Task: estimate the r²SCAN+rVV10 result for the reaction O-H* + Y(MeCp)3 → O-Y(MeCp)2* + MeCpH (Y(MeCp)3 = tris(methylcyclopentadienyl)yttrium) on a-HfO2 (6.7 OH/nm²) (slab cell with a surface area of 1.19 nm²) (remark: this method missed its lab check on barriers; a lower path may exist; crowded by its periodic images; one patch of a glass that a learned potential made).
Answer: activation barrier (from the adsorbed state) 0.66 eV